Calculated properties

r2SCAN meta-GGA gives the 78 O atoms in amorphous In-Zn-O with In:Zn = 1:5 (defect-free, quenched sample 5) (remark: not checked against measurements; a learned potential made the glass) a standard deviation over atoms of the initial-state O 1s shift of 0.26 eV, a lowest initial-state O 1s binding-energy shift (relative to their mean) of -0.56 eV and a highest initial-state O 1s binding-energy shift (relative to their mean) of 0.90 eV.
r2SCAN meta-GGA predicts that the 108 O atoms in amorphous In-Ga-O with In:Ga = 1:2 (defect-free, quenched sample 6) (remark: not checked against measurements; a learned potential made the glass) has a standard deviation over atoms of the initial-state O 1s shift of 0.37 eV, a lowest initial-state O 1s binding-energy shift (relative to their mean) of -0.87 eV and a highest initial-state O 1s binding-energy shift (relative to their mean) of 0.96 eV.